DFT (PBE) run on TaSi3C4 (space group P3m1), neutral Ta-on-Si antisite (site 1 of 3), 32-atom cell finished: electronic DOS in a window of about ±0.4 eV centered on the Fermi energy = 0.230 states/eV per atom